Simulation summary

formula  system  method  remark  result
amorphous gallium-zinc oxide (5:1 Ga:Zn)  Ga atom (neighbours O at 1.83, 1.86, 1.90 and 1.93 Å; nearest metal Ga at 2.95 Å; 3.47 Å from the defect) at interstitial H (charge +1; as a hydroxyl; nearest metals Ga at 2.4 Å, Ga at 2.5 Å, Ga at 2.9 Å, Ga at 3.1 Å and Zn at 3.3 Å)  r2SCAN  such values missed their lab check; a learned potential made the glass  C_Q(⁷¹Ga) -31.8 MHz; electric field gradient asymmetry parameter 0.87
amorphous gallium-zinc oxide (2:1 Ga:Zn)  Ga atom (bonded to 4 O at 1.79 to 1.92 Å) (the higher in coupling of 2 such), defect-free, melt-quenched sample 7  HSE06 on r²SCAN geometries  such values missed their lab check; a learned potential made the glass; the sign means little, as η is near 1  C_Q(⁷¹Ga) -21.0 MHz
amorphous In-Ga oxide (In:Ga = 1:2)  Ga atom (bonded to 4 O; 2.38 Å from the defect) at interstitial H (charge -1; as a hydroxyl; nearest metals Ga at 2.4 Å, Ga at 2.5 Å, Ga at 2.8 Å, In at 2.9 Å and In at 3.2 Å)  HSE06 on r²SCAN geometries  such values missed their lab check; a learned potential made the glass; metals trap two of the electrons, and in HSE06 such forms are almost never as stable as charge +1; includes a lasting rearrangement of the glass  C_Q(⁷¹Ga) 14.5 MHz
a-InGaZnO$_4$ obtained at a quenching rate of 3 K ps⁻¹  Ga atom (bonded to 4 O; to 5 O without the defect; 2.27 Å from the defect) at an O vacancy with one H 3.4 Å away (charge -1; as H on metal; the missing O was bonded to 2 Ga and 2 Zn; the metals nearest to the vacant site are Zn at 1.3 Å, Zn at 1.6 Å, Ga at 2.3 Å, In at 2.8 Å and Ga at 3.2 Å)  LAK on r²SCAN geometries  such values missed their lab check; a learned potential made the glass; it may ionize in a larger cell; metals trap two of the electrons, and in HSE06 such forms are almost never as stable as charge +1  C_Q(⁷¹Ga) 19.8 MHz